First-principles data

Q: What does r2SCAN+rVV10 give for the reaction Sn-O + HCl → Sn-Cl + H-O of one molecule with one Sn-O bond in a-SnO2 (a single typical 2.07 Å bond between the attacked Sn (bound to 5 O) and the leaving O (bound to 3 Sn, angles to the bond 113° and 128°)) (remark: this method missed its lab check on reaction energies; a learned potential made the glass; other bonds change too; the search is unsure in glasses with a metal; the molecule falls apart with no barrier; the attacked bond doesn't fully break; includes a lasting rearrangement of the glass)?
A: The reaction Gibbs energy at 25 °C and 1 bar partial pressure of each gas is 3.04 eV, the reaction Gibbs energy at 400 °C and 1 bar partial pressure of each gas is 3.67 eV and the reaction Gibbs energy at 900 °C and 1 bar partial pressure of each gas is 4.50 eV.

Q: What does r2SCAN+rVV10 give for the reaction Si-O + NH3 → Si-NH2 + H-O of one molecule with one Si-O bond in densified vitreous SiO2 (for one 1.63 Å Si–O bond selected for low product energy, attacked Si coordinated by 4 O, leaving O by 2 Si, Si–O–Si angle 138°) (remark: this method missed its lab check on reaction energies; the glass is a bond-switching model; other bonds change too)?
A: The reaction Gibbs energy at 25 °C and 1 bar partial pressure of each gas is 0.31 eV, the reaction Gibbs energy at 400 °C and 1 bar partial pressure of each gas is 0.96 eV and the reaction Gibbs energy at 900 °C and 1 bar partial pressure of each gas is 1.79 eV.

Q: What does r2SCAN+rVV10 give for the reaction La-O + HCl → La-Cl + H-O of one molecule with one La-O bond in a-La2Si2O7 (attack at the La of one LaO6 unit, on a typical 2.46 Å bond whose leaving O is linked to 1 Si and 2 La at 120° and 132° to it) (remark: this method missed its lab check on reaction energies; a learned potential made the glass; other bonds change too; the search is unsure in glasses with a metal; the molecule falls apart with no barrier)?
A: The reaction Gibbs energy at 25 °C and 1 bar partial pressure of each gas is 0.45 eV, the reaction Gibbs energy at 400 °C and 1 bar partial pressure of each gas is 1.04 eV and the reaction Gibbs energy at 900 °C and 1 bar partial pressure of each gas is 1.80 eV.

Q: What does r2SCAN+rVV10 give for the reaction Al-O + HBr → Al-Br + H-O of one molecule with one Al-O bond in a-Al2SiO5 (a single typical 1.91 Å bond between the attacked Al (bound to 6 O) and the leaving O (bound to 3 Al, angles to the bond 95° and 164°)) (remark: this method missed its lab check on reaction energies; a learned potential made the glass; other bonds change too; the search is unsure in glasses with a metal; the molecule falls apart with no barrier)?
A: The reaction Gibbs energy at 25 °C and 1 bar partial pressure of each gas is 2.29 eV, the reaction Gibbs energy at 400 °C and 1 bar partial pressure of each gas is 2.93 eV and the reaction Gibbs energy at 900 °C and 1 bar partial pressure of each gas is 3.76 eV.

Task: estimate the r2SCAN+rVV10 result for the reaction B-N + CH3OH → B-OCH3 + H-N of one molecule with one B-N bond in amorphous SiBCN containing 8 atomic percent hydrogen (modeled as Si28B24N54C8H10) (at one representative 1.44 Å bond, attacked B coordinated to 2 N and 1 C, leaving N coordinated to 2 B and 1 Si at 117° and 121° to that bond) (remark: this method missed its lab check on reaction energies; the glass is a bond-switching model; this glass's gap and easiest reactions may be those of defects; the attacked bond doesn't fully break; counted from a lower form of the glass).
Answer: reaction Gibbs energy at 25 °C and 1 bar partial pressure of each gas 0.71 eV, reaction Gibbs energy at 400 °C and 1 bar partial pressure of each gas 1.44 eV and reaction Gibbs energy at 900 °C and 1 bar partial pressure of each gas 2.37 eV

Task: estimate the r2SCAN+rVV10 result for the reaction Si-CH3 + CH3OH → Si-OCH3 + CH4 of one molecule with one Si-CH3 bond in Si40C44H60 model of a-SiC:H at 42 at% H (for cleavage of one typical Si–C bond of length 1.86 Å, Si center bound to 4 C, departing C bound to 3 H and 1 Si, angles at C of 107°, 113° and 114° to the bond) (remark: this method missed its lab check on reaction energies; the glass is a bond-switching model).
Answer: free energy change of the reaction at 25 °C with the by-product evolved as gas and every gaseous species at 1 bar -1.18 eV, free energy change of the reaction at 400 °C with the by-product evolved as gas and every gaseous species at 1 bar -1.02 eV and free energy change of the reaction at 900 °C with the by-product evolved as gas and every gaseous species at 1 bar -0.79 eV

Task: estimate the r2SCAN+rVV10 result for the reaction Si-O + H2S → Si-SH + H-O of one molecule with one Si-O bond in BPSG with an atomic ratio B:P:Si = 3:2:14 (modeled as Si28B6P4O75) (local geometry of one site selected for a low transition state: Si–O 1.62 Å, Si–O–Si 144°, 4 O nearest neighbours at the attacked Si, 2 Si at the leaving O) (remark: this method missed its lab check on reaction energies; the glass is a bond-switching model).
Answer: reaction Gibbs energy at 25 °C and 1 bar partial pressure of each gas 1.13 eV, reaction Gibbs energy at 400 °C and 1 bar partial pressure of each gas 1.72 eV and reaction Gibbs energy at 900 °C and 1 bar partial pressure of each gas 2.45 eV

Q: What does r2SCAN+rVV10 give for the reaction Si-O + CH3OH → Si-OCH3 + H-O of one molecule with one Si-O bond in porous organosilicate glass (SiCOH) with two methyl groups to three Si (modelled as Si27C18O45H54) (at one 1.62 Å bond picked as typical, with the attacked Si bonded to 3 O and 1 C, and the leaving O to 2 Si at an angle of 139° to the bond) (remark: this method missed its lab check on reaction energies; the glass is a bond-switching model)?
A: The reaction Gibbs energy at 25 °C and 1 bar partial pressure of each gas is 0.60 eV, the reaction Gibbs energy at 400 °C and 1 bar partial pressure of each gas is 1.19 eV and the reaction Gibbs energy at 900 °C and 1 bar partial pressure of each gas is 1.91 eV.

Q: What does r2SCAN+rVV10 give for the reaction La-O + HF → La-F + H-O of one molecule with one La-O bond in a-La2Hf2O7 (a single bond of length 2.39 Å selected for low TS energy, target La bound to 8 O, departing O bound to 1 Hf plus 2 La at 100° and 115° from the bond) (remark: this method missed its lab check on reaction energies; a learned potential made the glass; other bonds change too; the search is unsure in glasses with a metal; the molecule falls apart with no barrier; the attacked bond doesn't fully break; the energy may include a settling of the glass)?
A: The reaction Gibbs energy at 25 °C and 1 bar partial pressure of each gas is -1.02 eV, the reaction Gibbs energy at 400 °C and 1 bar partial pressure of each gas is -0.53 eV and the reaction Gibbs energy at 900 °C and 1 bar partial pressure of each gas is 0.10 eV.

Q: What does r2SCAN+rVV10 give for the reaction Mg-O + HCl → Mg-Cl + H-O of one molecule with one Mg-O bond in a-MgSiO3 (one 1.88 Å bond taken as a low-product site, its attacked Mg bound to 4 O and its leaving O bound to 1 Si and 2 Mg at 118° and 119° to the bond) (remark: this method missed its lab check on reaction energies; a learned potential made the glass; other bonds change too; the search is unsure in glasses with a metal; the molecule splits at another bond first; the attacked bond doesn't fully break)?
A: The reaction Gibbs energy at 25 °C and 1 bar partial pressure of each gas is -1.18 eV, the reaction Gibbs energy at 400 °C and 1 bar partial pressure of each gas is -0.62 eV and the reaction Gibbs energy at 900 °C and 1 bar partial pressure of each gas is 0.10 eV.